Simulation summary

Formula; Symmetry; Method; Atomic volume [Å³ per atom]
monoclinic HoLa₂Tl₃S₆; C2/m, No. 12; r2SCAN+rVV10; 27.7